r²SCAN predicts that Zr2NiIn5 intermetallic [P42/mnm] has a shortest Ni–In bond length of 2.58 Å and a shortest Zr–Ni bond length of 2.68 Å.
r2SCAN+rVV10 predicts that C12H16N2O4S [C2] has a shortest H–N bond length of 1.03 Å, a shortest C–H bond length of 1.08 Å, a C–C nearest-neighbor distance of 1.39 Å and a shortest O–S bond length of 1.47 Å.
r²SCAN predicts that YNi2As2 (yttrium nickel arsenide) [I4/mmm] has a shortest Ni–As bond length of 2.33 Å and a shortest Y–As bond length of 3.11 Å.
r²SCAN gives Ti [R-3m] a Ti–Ti nearest-neighbor distance of 2.87 Å.
r2SCAN+rVV10 gives K2DyTmS4 (potassium dysprosium thulium sulfide) [P2/m] a shortest Tm–S bond length of 2.72 Å, a shortest Dy–S bond length of 2.74 Å and a shortest K–S bond length of 3.14 Å.
r2SCAN+rVV10 gives C8H10N4O2 [P-1] a shortest C–H bond length of 1.08 Å, a shortest O–N bond length of 1.23 Å, a N–N nearest-neighbor distance of 1.29 Å and a shortest C–N bond length of 1.39 Å.
r²SCAN gives PdPt3Cu6 [P21/m] a shortest Pt–Cu bond length of 2.53 Å, a Cu–Cu nearest-neighbor distance of 2.56 Å and a shortest Pd–Cu bond length of 2.57 Å.
r²SCAN predicts that SnW2O8 [P2/c] has a shortest W–O bond length of 1.77 Å and a shortest Sn–O bond length of 2.03 Å.